Computed values

Crystal  Space group  Case  Method  Remark  Result  measured
AlPt$_{2}$Ba$_{2}$(10$\bar{1}$0) slab  R$\bar{3}$m  3.8 Å film  HSE06 hybrid DFT  doubtful: the cells may differ in a second way, such as a distortion that only some of them made, so their differences needn't come from the stated change  average DOS within approximately ±0.2 eV of the Fermi level 0.425 states/eV per atom  -
Au$_{5}$LuY$_{2}$  Amm2  -  DFT (PBEsol)  -  shear sound speed (polycrystalline) 1.640 km/s; Debye temperature derived from elastic moduli 198.3 K  -
Ni$_{4}$Rh$_{5}$(101) slab  I4/mmm  13.2 Å film  PET-OMat-S (machine-learned potential)  -  γ$_{surf}$ 2.11 J m⁻²  -
InZnPtZr(110) slab  F$\bar{4}$3m  4.6 Å film  r2SCAN meta-GGA  -  mean nearest-neighbour (NN) spacing 2.764 Å; slab thickness d between the centres of the outermost atoms 3.502 Å; shortest nearest-neighbor distance 2.650 Å  -
Rh2Co5Ni  R3m  (11-20) surface, 5.1 Å film  DFT (PBEsol)  -  mean nearest-neighbour (NN) spacing 2.375 Å; slab thickness d between the centres of the outermost atoms 3.934 Å; shortest nearest-neighbor distance 2.313 Å  -
Rh$_{3}$Ti$_{2}$Mg  P4/mmm  neutral rhodium-on-titanium antisite defect, 24-atom cell, from the pure elements  DFT (PBEsol)  -  defect formation enthalpy ΔH$_{f}$ 1.45 eV  -
BiAgPd$_{6}$  P4/mmm  neutral interstitial bismuth, 32-atom cell, from the pure elements  r²SCAN+SOC  doubtful: it includes the strain energy of another functional's geometry  defect formation enthalpy ΔH$_{f}$ 3.42 eV  -
Mg4Ir2GeSi  P-6m2  (11-20) surface, 10.5 Å film  r²SCAN+SOC  -  E$_{vac}$ − E$_{F}$ 4.29 eV  -
Pd$_{2}$Co$_{3}$  P3m1  iron at the cobalt position (site 6 of 6), 16.7% Fe  PBEsol+DMFT  -  maximum dynamically screened moment of a d shell in the paramagnetic state 2.619 μ_B; instantaneous d-shell moment (maximum over sites) 2.810 μ_B  -
LiNbO3-type SnZnO$_{3}$  R3c  manganese at the tin position, 1 in 8  PBE0  -  computed largest energy gap near the Fermi level 4.211 eV; computed energy of the lowest unoccupied state relative to the highest occupied state 4.211 eV; total spin magnetic moment of the cell 3 μ_B; largest local magnetic moment (spin contribution) 2.828 μ_B  undoped SnZnO3 (R3c): band gap 3.4 eV
GaAl2As3  Pmn21  (010) surface, 12.1 Å film  PBEsol+D3(BJ)  -  VBM depth below vacuum 5.12 eV  -
NiY$_{2}$Ge$_{6}$(010) slab  Amm2  7.9 Å film  optPBE-vdW  -  E$_{vac}$ − E$_{F}$ 4.29 eV  -
RbCl$_{2}$(100) slab  I4/mmm  6.7 Å film  r2SCAN meta-GGA  -  E$_{vac}$ − E$_{CBM}$ 4.03 eV  -
In$_{4}$Ag$_{2}$PdLa  R$\bar{3}$m  neutral indium vacancy defect (4-fold site), 32-atom cell, from the pure elements  HSE06 hybrid DFT  doubtful: it includes the strain energy of another functional's geometry  defect formation enthalpy ΔH$_{f}$ 0.86 eV  -
Ag$_{12}$Ba  C2/m  -  DFT (PBEsol)  doubtful  average DOS within approximately ±0.4 eV of the Fermi level 0.274 states/eV per atom  -
CrKSeTe  R3m  -  r²SCAN+rVV10  -  reciprocal of the direction-averaged inverse hole effective mass 0.440 m0; largest local magnetic moment (spin contribution) 3.239 μ_B  -
Ga$_{6}$ZnCa$_{2}$(110) slab  C2/m  5.0 Å film  r²SCAN+D3(BJ)  doubtful: it includes the strain energy of another functional's geometry  γ$_{surf}$ 0.91 J m⁻²  -
Cu$_{2}$SiSe$_{3}$(010) slab  Imm2  11.5 Å film  DFT (PBEsol)  -  E$_{vac}$ − E$_{F}$ 4.52 eV  -
Pd$_{3}$CaSr$_{2}$Sb$_{4}$  P$\bar{4}$m2  neutral antimony-on-palladium antisite defect (5-fold site), 30-atom cell, from the pure elements  DFT (PBEsol)  -  defect formation enthalpy ΔH$_{f}$ 2.20 eV  -
Zr$_{3}$Hf$_{4}$C$_{2}$N$_{5}$  P1  neutral zirconium vacancy defect (site 1 of 3), 42-atom cell  HSEsol  -  average DOS within approximately ±0.4 eV of the Fermi level 0.204 states/eV per atom  -
Bi$_{2}$Na$_{5}$Cs(11$\bar{2}$0) slab  P3m1  5.4 Å film  DFT (PBEsol)  -  γ$_{surf}$ 0.25 J m⁻²  -
GaPt$_{4}$Ca$_{2}$Si$_{3}$  C222  arsenic at the silicon position (5-fold site), 1 in 9  r2SCAN meta-GGA  -  average DOS within approximately ±0.4 eV of the Fermi level 0.387 states/eV per atom  -
Ga$_{2}$S$_{3}$(010) slab  Cm  5.5 Å film  WC  -  E$_{vac}$ − E$_{CBM}$ 4.11 eV  -
PtPdSe$_{2}$O$_{6}$  P$\bar{1}$  -  r²SCAN+rVV10  -  mean nearest-neighbour (NN) distance of platinum for a coordination number of 4 2.013 Å  -
In2Al3P5  R3m  -  revTPSS  doubtful: it includes the strain energy of another functional's geometry  ΔH$_{f}$ -0.38 eV atom⁻¹  -
Sn$_{2}$CdPbTe$_{4}$(010) slab  C2/m  11.1 Å film  N12  doubtful: it includes the strain energy of another functional's geometry  γ$_{surf}$ 0.18 J m⁻²  -
Nb$_{2}$FeS$_{6}$  C2/m  two-dimensional structure, 2 layers  HSE06 hybrid DFT  doubtful: the cells may be in different spin or electronic states, so their differences needn't come from the stated change  net magnetization 0.24 μ_B/atom  -
Pd2Au6Al  C2/m  (100) surface, 21.1 Å film  r2SCAN meta-GGA  -  mean nearest-neighbour (NN) spacing 2.682 Å; slab thickness d between the centres of the outermost atoms 19.86 Å; shortest nearest-neighbor distance 2.505 Å  -
Ga$_{4}$In$_{2}$Te$_{3}$Se$_{3}$  Cm  two-dimensional structure, 1 layer  rev-vdW-DF2  doubtful  VBM depth below vacuum 5.57 eV  -
TaWSe3Te  P3m1  Nb substituting for Ta (next to 3 Se and 3 Te), 1 in 8  r²SCAN+SOC  doubtful: the cells may differ in a second way, such as a distortion that only some of them made, so their differences needn't come from the stated change  average DOS within approximately ±0.4 eV of the Fermi level 0.350 states/eV per atom  -
Sc$_{3}$Se$_{2}$S(100) slab  Immm  7.5 Å film  DFT-LDA  -  average DOS within approximately ±0.2 eV of the Fermi level 0.691 states/eV per atom  -
Mo$_{6}$Ta$_{5}$Zr(001) slab  Immm  6.8 Å film  BLYP  -  E$_{vac}$ − E$_{F}$ 3.91 eV  -